{"compound": "Zn2Cd3SSe4", "space_group": "#160", "method": "Stillinger-Weber (force field)", "mean atomic volume [Å³ per atom]": 25}
{"compound": "SnRaF6", "space_group": "#148", "system": "neutral He interstitial, 24 atoms per supercell", "method": "hybrid DFT (HSE06)", "calculated largest energy gap near the Fermi level [eV]": 7.694, "calculated HOMO-LUMO energy gap ΔEHL [eV]": 7.694}
{"compound": "Ru2Ir3Co2", "space_group": "C2/m", "system": "(100) surface, 8.7 Å film", "method": "PET-OMat-S (machine-learned potential)", "surface formation energy [J m⁻²]": 2.4}
{"compound": "Sn4Ge6SiC", "space_group": "#8", "method": "DFT (r2SCAN)", "transverse acoustic velocity vT in polycrystalline form [km/s]": 2.820, "Debye temperature ΘD from the average sound velocity [K]": 322.4}
{"compound": "MoHfN", "space_group": "#129", "method": "DFT (PBEsol)", "calculated bandgap [eV]": 0.0}
{"compound": "GaAgSTe (010) surface", "space_group": "#9", "system": "t_film = 12.7 Å", "method": "DFT (PBEsol)", "ionization potential (IP) [eV]": 5.4}
{"compound": "Ni2VS4", "space_group": "Imma", "system": "Pt substituting for Ni (4-fold site), 1 in 8", "method": "DFT (PBEsol)", "electronic density of states near the Fermi level (within about 0.4 eV) [states/eV per atom]": 0.593, "spin polarization P close to the Fermi level [%]": 4.83, "net spin magnetisation per cell [μ_B]": 2.19, "highest spin magnetic moment among all atomic sites [μ_B]": 0.753}
{"compound": "AlGa5Co6", "space_group": "#65", "method": "hybrid DFT (HSE06)", "remark": "doubtful: it includes the strain energy of another functional's geometry", "ΔHf [eV atom⁻¹]": -0.1}
{"compound": "Ac2NOCl", "space_group": "#156", "system": "neutral missing N atom, 30 atoms per supercell", "method": "DFT (PBEsol)", "net spin magnetisation per cell [μ_B]": 0.938, "highest spin magnetic moment among all atomic sites [μ_B]": 0.030}
{"compound": "Bi3SbSeTe5", "space_group": "R3m", "system": "I substituting for Se, 1 in 4", "method": "optB86b-vdW", "remark": "doubtful: it includes the strain energy of another functional's geometry", "energy of substitution [eV]": 0.1}
{"compound": "CuNi3Co6", "space_group": "#38", "method": "hybrid DFT (HSE06)", "remark": "doubtful: it includes the strain energy of another functional's geometry", "ΔHf [eV atom⁻¹]": 0.0}
{"compound": "AuRhBa4", "space_group": "#123", "method": "PET-OMat-S (machine-learned potential)", "elastic tensor component C11 [GPa]": 32.51, "elastic tensor component C12 [GPa]": 29.65, "elastic tensor component C13 [GPa]": 10.05, "elastic tensor component C33 [GPa]": 49.64, "elastic tensor component C44 [GPa]": -3.76, "max. Γ phonon freq. (computed cell) [cm^-1]": 102.1}
{"compound": "Au8Pd2Y", "space_group": "#12", "method": "DFT (PBEsol)", "electronic density of states near the Fermi level (within about 0.4 eV) [states/eV per atom]": 0.391, "modulus of rigidity (Hill average) [GPa]": 33.72, "VRH-averaged elastic modulus E [GPa]": 94.45, "VRH Poisson's ratio": 0.401, "longitudinal wave speed cL in a polycrystal [km/s]": 3.514, "transverse acoustic velocity vT in polycrystalline form [km/s]": 1.432}
{"compound": "YSi2", "space_group": "#191", "method": "DFT (r2SCAN)", "electronic density of states near the Fermi level (within about 0.4 eV) [states/eV per atom]": 0.500}
{"compound": "RbCl2F (010) surface", "space_group": "#8", "system": "t_film = 9.2 Å", "method": "GAM", "ionization potential (IP) [eV]": 6.2}
{"compound": "GaCo2Ge", "space_group": "#225", "method": "DFT (PBEsol)", "total magnetic moment per atom [μB/atom]": 0.3}
{"compound": "ZrYN2", "space_group": "#123", "system": "neutral missing Y atom, 32 atoms per supercell", "method": "HSEsol", "electronic density of states near the Fermi level (within about 0.4 eV) [states/eV per atom]": 0.149}
{"compound": "LaAuGa6", "space_group": "P4/mmm", "method": "DFT (r2SCAN)", "unit-cell edge length a [Å]": 4.516, "c-axis lattice parameter [Å]": 7.713, "mass density [g/cc]": 7.962, "avg. NN distance rNN [Å]": 2.654, "average nearest-neighbor distance around Ga (CN = 5) [Å]": 2.613}
{"compound": "AgNaCl6", "space_group": "#2", "system": "neutral Li interstitial, 32-atom supercell, referenced to the pure elements", "method": "DFT (LDA)", "remark": "doubtful: it includes the strain energy of another functional's geometry", "defect formation enthalpy ΔHf [eV]": -3.1}
{"compound": "NbBiBa2O6", "space_group": "#15", "system": "Mg substitutional on Bi, 1 out of 4", "method": "DFT (r2SCAN)", "unit-cell edge length a [Å]": 8.447, "unit-cell parameter b [Å]": 8.494, "c-axis lattice parameter [Å]": 8.455, "⟨d⟩ from the doped site to its 6 NNs [Å]": 2.208, "change in average atomic volume [%]": -3.751}
{"compound": "Rh4MnHf5", "space_group": "#123", "method": "DFT (r2SCAN)", "ΔHf [eV atom⁻¹]": -0.7}
{"compound": "Ni2TiSi2", "space_group": "#139", "system": "neutral C interstitial, 25 atoms per supercell", "method": "hybrid DFT (HSE06)", "electronic density of states near the Fermi level (within about 0.4 eV) [states/eV per atom]": 0.404}
{"compound": "Fe4Co", "space_group": "P-3m1", "system": "(10-10) surface, 8.4 Å film", "method": "DFT (PBEsol)", "remark": "doubtful", "avg. NN distance rNN [Å]": 2.360, "film thickness (nucleus to nucleus) [Å]": 7.062, "closest atom–atom distance [Å]": 2.329}
{"compound": "6R-TaSe2", "space_group": "#160", "system": "La substitutional on Ta (site 1 of 2), 1 out of 8", "method": "r2SCAN+rVV10", "energy of substitution [eV]": -0.4}